DFT results

formula	space group	case	theory	remark	result
monoclinic W$_5$Ta$_3$C$_3$N$_5$	Pm, no. 6	neutral N monovacancy (VN) (site 4 of 5), 32-atom cell, from the pure elements	TM	doubtful: it includes the strain energy of another functional's geometry	defect formation energy 0.68 eV
cubic Yb$_2$FeS$_4$ (ytterbium iron sulfide)	Fd-3m, no. 227	neutral Fe monovacancy (VFe), 28-atom cell	GGA-PBEsol	-	mean outward shift of the defect site's first shell of neighbours 0.170 Å; largest shift of a host atom 0.172 Å
Tl2HgSnTe4	No. 121	-	r²SCAN	-	energy of formation -0.30 eV/atom
Ga3AlIn2Sb3As3	P1	-	GGA-PBEsol	-	volume 27.5 Å³/atom